{"compound": "bare W(110) surface", "system": "HfCl4 adsorbed on a full inhibitor layer of diethyl disulfide (bound by Et2S2 → 2 C2H5S*; 2.7 per nm²), surface cell area 1.48 nm²", "method": "r2SCAN+rVV10", "shortest distance from the molecule's Hf to an inhibitor's H [Å]": 3.07, "height of the precursor's Hf above the undisturbed layer's top heavy atom [Å]": 2.5, "net Bader charge of the adsorbed molecule [e]": -0.07}
{"compound": "bare Ru(0001) surface", "system": "(cyclopentadienyl)trimethoxohafnium adsorbed on a full inhibitor layer of butanethiol (bound by BuSH → C4H9S* + ½ H2; 5.7 per nm²), surface cell area 1.57 nm²", "method": "r2SCAN+rVV10", "shortest distance from the molecule's Hf to an inhibitor's H [Å]": 3.36, "height of the precursor's Hf above the undisturbed layer's top heavy atom [Å]": 2.9, "net Bader charge of the adsorbed molecule [e]": 0.00}
{"compound": "bare Cu(111) surface", "system": "(cyclopentadienyl)tris(dimethylamido)hafnium adsorbed on a full inhibitor layer of benzenethiol (bound by PhSH → C6H5S* + ½ H2; 5.4 per nm²), surface cell area 1.48 nm²", "method": "r2SCAN+rVV10", "shortest distance from the molecule's Hf to an inhibitor's H [Å]": 3.27, "height of the precursor's Hf above the undisturbed layer's top heavy atom [Å]": 4.1, "net Bader charge of the adsorbed molecule [e]": 0.01}
{"compound": "amorphous HfO2 with 6.7 OH/nm²", "system": "tetrakis(dimethylamido)hafnium adsorbed on a full inhibitor layer of acetylacetone (enol) (bound by Hacac + OH* → C5H7O2* + H2O; 3.3 per nm²), less one molecule per cell,, surface cell area 1.19 nm²", "method": "r2SCAN+rVV10", "remark": "one patch of a glass that a learned potential made", "shortest distance from the molecule's Hf to an inhibitor's H [Å]": 3.23, "height of the precursor's Hf above the undisturbed layer's top heavy atom [Å]": 1.8, "net Bader charge of the adsorbed molecule [e]": 0.01}
{"compound": "OH-terminated disordered RuO2 layer on Ru(0001) at 3.8 OH/nm², modelling native ruthenium oxide", "system": "tetrakis(dimethylamido)hafnium adsorbed on a full inhibitor layer of aniline (bound by aniline + OH* → C6H6N* + H2O; 3.8 per nm²), less one molecule per cell,, surface cell area 1.57 nm²", "method": "r2SCAN+rVV10", "remark": "one patch of a glass that a learned potential made", "shortest distance from the molecule's Hf to an inhibitor's H [Å]": 3.11, "height of the precursor's Hf above the undisturbed layer's top heavy atom [Å]": -0.2, "net Bader charge of the adsorbed molecule [e]": 0.13}
{"compound": "bare Mo(110) surface", "system": "tetrakis(dimethylamido)hafnium adsorbed on a full inhibitor layer of (dimethylamino)trimethylsilane (bound by SiMe3(NMe2) → SiC5H14N* + ½ H2; 2.0 per nm²), surface cell area 1.54 nm²", "method": "r2SCAN+rVV10", "shortest distance from the molecule's Hf to an inhibitor's H [Å]": 3.24, "height of the precursor's Hf above the undisturbed layer's top heavy atom [Å]": 2.3, "net Bader charge of the adsorbed molecule [e]": 0.00}